First-principles data

crystal	case	theory	remark	activation energy E_a with respect to the adsorbed reactant state [eV]	barrier height relative to the separated reactants [eV]	ΔE‡_rev [eV]
hydroxylated α-cristobalite SiO2(101) (4.9 OH/nm², single silanols)	etch step (*O)2SnF2 + HF(g) → (*O)SnF3···*OH (HF adding across the Sn-O back bond; once the site has reacted with 1 HF; Sn in place of the reacting Si atom; the site also has a dative bond to *OH), computational cell spanning 1.63 nm² in the surface plane	HSE06-D3(BJ)//r2SCAN+rVV10	r2SCAN+rVV10 missed its lab check on barriers	0.30	-0.22	0.40